the reaction Ir(CH2CHCHCH2)(Cp)* + H* → Ir(CH2CHCHCH2)* + CpH* on Ir(111) was studied in rev-vdW-DF2 (remark: this method missed its lab check; the path may rise further; only an estimate, as no saddle converged), where its activation barrier from reactants adsorbed at infinite separation equals 1.06 eV. Within transition-state theory on r2SCAN+rVV10, the reaction N-H* + HfCpCl3 → N-HfCl3* + CpH (HfCpCl3 = trichloro(cyclopentadienyl)hafnium) on amorphous Si<sub>3</sub>N<sub>4</sub> with 4.3 NH<sub>2</sub> and 4.3 NH per 100 Å² of surface (in-plane cell area 1.16 nm², pressure of the gas 10 Pa) (remark: this method missed its lab check on sticking probabilities; its edge-sharing tetrahedra may be unusually reactive; one patch of a glass that a learned potential made; the slab has a lower form; with estimated vibrations) is found to have a log10 of the site-normalised net rate (s⁻¹) at 150 °C, parallel reactions not considered of -7.7, a log10 of the site-normalised net rate (s⁻¹) at 250 °C, parallel reactions not considered of -6.5, a log10 of the site-normalised net rate (s⁻¹) at 350 °C, parallel reactions not considered of -6.0 and a log10 of the site-normalised net rate (s⁻¹) at 450 °C, parallel reactions not considered of -5.7. gaseous PH(SiH3) (name: hydrido(silyl)phosphorus) was studied in ωB97X-D3(BJ), where its distance between the central P atom and a coordinating H atom equals 1.421 angstrom, its P-Si internuclear distance equals 2.240 angstrom and its θ(H–P–Si) equals 92 °. wurtzite-type Al<sub>0.67</sub>Sc<sub>0.33</sub>N with calcium substituted on 8.33% and silicon on 8.33% of the cation sites (0 GPa, Al<sub>24</sub>Sc<sub>16</sub>Si<sub>4</sub>Ca<sub>4</sub>N<sub>48</sub> quasirandom supercell, single configuration) was studied in HSE (remark: this method missed its lab check), where its theoretical E<sub>gap</sub> (counting any defect levels) equals 3.49 eV.